Computed values

[r2SCAN+SOC] Ca₂Pt₃CuAs₄ (space group No. 115), neutral missing As atom (site 3 of 3), 30-atom simulation cell, with respect to the elemental phases (remark: doubtful: it includes the strain energy of another functional's geometry): energy of formation = 2.51 eV
[DFT-HSE06] Rb3TaS2Se2 (space group Fmm2), neutral Xe interstitial, 32-atom cell, from the pure elements (remark: doubtful: it includes the strain energy of another functional's geometry): energy of formation = 1.99 eV
[DFT-PBEsol] Sc₅Co₂As (space group No. 69), neutral As-on-Co antisite, 32-atom simulation cell, with respect to the elemental phases: energy of formation = -2.46 eV
[DFT-HSE06] NaLi₂InF₆ (space group No. 146), neutral missing Li atom (site 2 of 2), 40-atom simulation cell, with respect to the elemental phases (remark: doubtful: it includes the strain energy of another functional's geometry): energy of formation = 8.31 eV
[DFT-HSE06] MgZn6O7 (space group R3m), neutral Mg-on-Zn antisite (site 5 of 6), 42-atom cell, from the pure elements (remark: doubtful: it includes the strain energy of another functional's geometry): energy of formation = -2.34 eV
[r2SCAN+D3(BJ)-ATM] Hg₂Zn₂S₃Se (space group No. 6), neutral missing S atom (site 2 of 3), 32-atom simulation cell, with respect to the elemental phases (remark: doubtful: it includes the strain energy of another functional's geometry): energy of formation = 2.36 eV
[DFT (LDA)] HfZrS₂Se₂ (space group No. 10), neutral Hf self-interstitial, 24-atom simulation cell, with respect to the elemental phases (remark: doubtful: it includes the strain energy of another functional's geometry): energy of formation = -2.02 eV
[DFT-HSE06] BaPd₂Ag₄ (space group No. 139), neutral missing Ba atom, 28-atom simulation cell, with respect to the elemental phases (remark: doubtful: it includes the strain energy of another functional's geometry): energy of formation = 2.14 eV